Computed values

| Crystal | System | Method | Remark | Result |
|---|---|---|---|---|
| TiN(111), with a full layer of O in the places of the next N, and H on one O in three | C atom (bonded to 3 H and N; one of 2 alike) of intact adsorbed HNMe2, coverage 1.08 per nm² | RPBE ΔSCF on r²SCAN+rVV10 geometries | not checked against measurements; an idealized termination; at best metastable, as a reacted form is lower; the hole is probably overscreened in this small cell | core-level C 1s binding-energy shift (relative to C bonded to 3 H and N in gaseous HNMe2, after adding the adsorbate-free surface's work function) -0.73 eV |
| RuAl(110) (clean surface) | C atom (in C2H5S; bonded to 3 H and C) of reacted EtSH (split into C2H5S (on Ru) and H (on Ru)), coverage 1.00 per nm² | PBEsol ΔSCF on r²SCAN+rVV10 geometries | not checked against measurements; other products may be lower | core-level C 1s binding-energy shift (relative to C bonded to 3 H and C in gaseous EtSH, after adding the adsorbate-free surface's work function) -1.36 eV |
| hydroxylated α-Al2O3(0001) surface with 15.3 bridging OH groups per nm² | C atom (in C3H8HfN; bonded to 2 H, N and C) of the adsorbed product of the step O-H* + (O)2Hf(NEtMe)2* → (O)3Hf(NEtMe)* + HNEtMe (earlier: Hf(NEtMe)4 binds at O-H and loses NEtMe as HNEtMe, then the grafted group loses NEtMe as HNEtMe to another O-H), coverage 0.73 per nm² | HSE06 ΔSCF on r²SCAN+rVV10 geometries | not checked against measurements; the product may have lower forms | C 1s chemical shift referenced to the carbon atom bonded to 2 H, N and C in the free tetrakis(ethylmethylamido)hafnium molecule -1.00 eV |
| amorphous InGaZnO4 with 6.9 OH per nm² | C atom (in CH3; bonded to 3 H, and to Ga of the surface) of reacted GaMe3 (split into C2H6Ga (on O) and CH3 (on Ga)), coverage 0.86 per nm² | r²SCAN ΔSCF on r²SCAN+rVV10 geometries | not checked against measurements; one small patch, and a learned potential made the glass; the surface is metastable, as it has a lower form; other products may be lower | C 1s BE shift relative to C coordinated to 3 H and one Ga in trimethylgallium (TMG) vapor -1.20 eV; initial-state part of the C 1s shift (relative to C bonded to 3 H and Ga in gaseous GaMe3) -0.10 eV; final-state (screening) part of the C 1s shift (relative to C bonded to 3 H and Ga in gaseous GaMe3) -1.10 eV |
| pristine monoclinic HfO2(001) | C atom (in C2H5O; bonded to 2 H, O and C) of reacted EtOH (split into C2H5O (on Hf) and H (on O)), coverage 0.95 per nm² | PBEsol ΔSCF on r²SCAN+rVV10 geometries | not checked against measurements; the surface is metastable, as it has a lower form; other products may be lower | core-level C 1s binding-energy shift (relative to C bonded to 2 H, O and C in gaseous EtOH) -0.60 eV |
| bare Si(100) in the p(2×2) buckled-dimer reconstruction | C atom (in CH3Al; bonded to 3 H and Al) of reacted AlHMe2 (split into CH4Al (on Si) and CH3 (on Si)), coverage 0.85 per nm² | r²SCAN ΔSCF on r²SCAN+rVV10 geometries | not checked against measurements; other products may be lower | core-level C 1s binding-energy shift (relative to C bonded to 3 H and Al in gaseous AlHMe2) -0.90 eV; initial-state part of the C 1s shift (relative to C bonded to 3 H and Al in gaseous AlHMe2) 0.97 eV; final-state (screening) part of the C 1s shift (relative to C bonded to 3 H and Al in gaseous AlHMe2) -1.87 eV |
| β-Si3N4 (0001) surface without adsorbates | C atom (bonded to H and 2 C, and to Si of the surface; one of 2 alike) of intact adsorbed pyridine, coverage 0.67 per nm² | PBEsol ΔSCF on r²SCAN+rVV10 geometries | not checked against measurements; the surface is metastable, as it has a lower form | core-level C 1s binding-energy shift (relative to C bonded to H and 2 C in gaseous pyridine, 1.39 and 1.39 Å from its heavy neighbours) -1.07 eV |
| (110) surface of molybdenum with a 2×1 superstructure of oxygen in threefold hollows at half-monolayer coverage | C atom (bonded to 2 H and 2 C; one of 2 alike) of intact adsorbed BuNH2, coverage 0.89 per nm² | PBEsol ΔSCF on r²SCAN+rVV10 geometries | not checked against measurements; the hole is probably overscreened in this small cell | core-level C 1s binding-energy shift (relative to C bonded to 2 H and 2 C in gaseous BuNH2, 1.52 and 1.52 Å from its heavy neighbours, after adding the adsorbate-free surface's work function) -0.41 eV |
| Ir(111) with a quarter monolayer of O adsorbed at fcc hollows in a (2×2) pattern | C atom (bonded to 3 F and C; one of 2 alike) of intact adsorbed hexafluoroacetylacetone (enol), coverage 0.98 per nm² | PBEsol ΔSCF on r²SCAN+rVV10 geometries | not checked against measurements; a bond of the surface opens | core-level C 1s binding-energy shift (relative to C bonded to 3 F and C in gaseous Hhfac, 1.34, 1.34, 1.34 and 1.52 Å from its heavy neighbours, after adding the adsorbate-free surface's work function) -1.82 eV |
| diamond (carbon) | sulfur substitutional (S_C), charge 0, atom: C with 3 C at 1.44 to 1.55 Å and 1 S at 1.71 Å, 1.7 Å from the defect | PBEsol ΔSCF on r²SCAN geometries | such values missed their lab check | ΔBE(C 1s) vs. defect-free bulk -1.34 eV |
| α-cristobalite SiO2(101) with 2.4 OSiMe3 and 2.4 OH per nm² | C atom (in C4F6; bonded to 2 C and F) of reacted hexafluorobutadiene (turned into C5H3F6 (with CH3 from the slab, on Si)), coverage 0.61 per nm² | r²SCAN ΔSCF on r²SCAN+rVV10 geometries | not checked against measurements; one of several forms of this termination; other products may be lower | core-level C 1s binding-energy shift (relative to C bonded to 2 C and F in gaseous C4F6) -1.81 eV; initial-state part of the C 1s shift (relative to C bonded to 2 C and F in gaseous C4F6) -0.86 eV; final-state (screening) part of the C 1s shift (relative to C bonded to 2 C and F in gaseous C4F6) -0.95 eV |
| bare Pt(111) | C atom (in C5H5; bonded to H and 2 C, and to Pt of the surface; one of 5 alike) of the adsorbed product of the step RuCp2 → Ru(C5H5)* + C5H5*, coverage 0.94 per nm² | PBEsol ΔSCF on r²SCAN+rVV10 geometries | not checked against measurements; the program warned about the relaxation's electronic state; the product may have lower forms | C 1s core-level shift (CLS) referenced to C with one H, 2 C and one Ru as neighbors in the free ruthenocene molecule, with the adsorbate-free substrate's work function added 0.06 eV |